Calculated properties

When LaAgBi10Ta4O28 (space group No. 1) is calculated with r2SCAN meta-GGA, the calculated SOC-corrected band gap is 0.34 eV.
When In11Ga12Sn2P23 (space group P3m1) is calculated with HSE06 hybrid DFT, the calculated SOC-corrected band gap is 0.70 eV, the mass density is 4.51 g/cm³ and the E_compound − E_competing phases is 68 meV/atom.
We ran HSE06 hybrid DFT on CuMg30InV16O72 (space group P3) and found that its calculated SOC-corrected band gap is 1.84 eV.
When Y2Bi12HfOsO24 (space group R-3) is calculated with HSE06 hybrid DFT, the calculated SOC-corrected band gap is 1.22 eV.
We ran HSE06 hybrid DFT on Ca11CdW2O12F12 (space group No. 1) and found that its calculated SOC-corrected band gap is 4.81 eV.
We ran HSE06 hybrid DFT on Ag4PbMg13In2Te20 (space group No. 82) and found that its calculated SOC-corrected band gap is 0.74 eV.
When Ga15HfSn7IrO40 (space group No. 1) is calculated with r²SCANh, the calculated SOC-corrected band gap is 1.46 eV, the mass density is 6.25 g/cm³ and the E_compound − E_competing phases is 99 meV/atom.
When Hf15WO32 (space group P1) is calculated with HSE06 hybrid DFT, the calculated SOC-corrected band gap is 2.66 eV.